monoclinic Pb₃Cu₈ZnO₈ (P2, monoclinic) | r2SCAN+U | shear modulus 19 GPa | Young's modulus 51 GPa
rhombohedral NaAg₃Sc₄S₈ (R3m, rhombohedral) | DFT (r2SCAN) | shear modulus 23 GPa | Young's modulus 61 GPa
tetragonal In₂WN₄ (I4̄2d, tetragonal) | r2SCAN+rVV10 | shear modulus 40 GPa | Young's modulus 110 GPa
orthorhombic PbSe₄ (P2₁2₁2₁, orthorhombic) | r2SCAN+rVV10 | shear modulus 12 GPa | Young's modulus 29 GPa
monoclinic Cu₂CdP₈ (P2₁/c, monoclinic) | r2SCAN+rVV10 | shear modulus 42 GPa | Young's modulus 107 GPa
tetragonal Co₄Ni₃Cu (I4/mmm, tetragonal) | DFT (r2SCAN) | shear modulus 57 GPa | Young's modulus 156 GPa
orthorhombic Ti₂CuB₃ (Cmcm, orthorhombic) | DFT (r2SCAN) | shear modulus 187.2 GPa | Young's modulus 438 GPa
ScTc2SiC (Cmcm) | DFT (r2SCAN) | shear modulus 77 GPa | Young's modulus 203 GPa
tetragonal HfZrO₄ (P4̄m2, tetragonal) | DFT (r2SCAN) | shear modulus 63 GPa | Young's modulus 171 GPa
rhombohedral Al₃VO₆ (R3, rhombohedral) | r2SCAN+U | shear modulus 124 GPa | Young's modulus 319 GPa
rhombohedral Ba₂SrNi₃O₉ (R3̄c, rhombohedral) | r2SCAN+U+rVV10 | shear modulus 60 GPa | Young's modulus 154 GPa
monoclinic Ni₂Ir₂Cu (C2/m, monoclinic) | r2SCAN+rVV10 | shear modulus 108 GPa | Young's modulus 286 GPa
Bi(IO3)(SeO3) (P21/c) | r2SCAN+rVV10 | shear modulus 28 GPa | Young's modulus 70 GPa
hexagonal Co₇Ni (P6̄m2, hexagonal) | DFT (r2SCAN) | shear modulus 96 GPa | Young's modulus 253 GPa
AuPO4 (C2/c) | DFT (r2SCAN) | shear modulus 19 GPa | Young's modulus 47 GPa
tetragonal PdAu₃H (P4/mmm, tetragonal) | DFT-PBEsol | shear modulus 28 GPa | Young's modulus 80 GPa